Calculations on a free-standing (10-10) film of 6 cation layers cut from wurtzite (P63mc) ZnO (2×1 cell, with 5 H2O taken up on each face per 34 Å² cell) with r2SCAN+rVV10 (remark: not checked against measurements) yield an effective coordination number in cation layer 1 from the surface, averaged over both faces of 4.0, an effective coordination number in cation layer 2 from the surface, averaged over both faces of 4.0 and an effective coordination number in cation layer 3 from the surface, averaged over both faces of 4.0.

Calculations on a Pca2_1 ZrO2 (001) slab in vacuum (6 cation layers) (polar axis c, at -3% biaxial strain, with 1 × (OH⁻ added on the positive face and H⁺ added on the negative face) per 25 Å² cell) with r2SCAN+rVV10 (remark: not checked against measurements) yield a CN_eff (cation layer 1 from the polarization's positive face) of 5.6, a CN_eff (cation layer 2 from the polarization's positive face) of 6.7, a CN_eff (cation layer 3 from the polarization's positive face) of 6.7, a CN_eff (cation layer 4 from the polarization's positive face) of 6.8, a CN_eff (cation layer 5 from the polarization's positive face) of 6.6 and a CN_eff (cation layer 6 from the polarization's positive face) of 5.8.